## hydroxylated α-cristobalite SiO2(101) (single silanols, 4.9 OH/nm²), reaction O-SnMe(NMe2)2* + NH3 → O-SnMe(NH2)(NMe2)* + HNMe2 (co-reactant's ligand exchange; following O-H* + SnMe(NMe2)3 → O-SnMe(NMe2)2* + HNMe2; the grafted Sn is bonded to one O of the surface), calculated in a cell of 1.63 square nanometers
r2SCAN+rVV10 results
d_Sn–N (newly formed bond, final state): 2.04 angstrom
d_H–O (newly formed bond, final state): 0.99 angstrom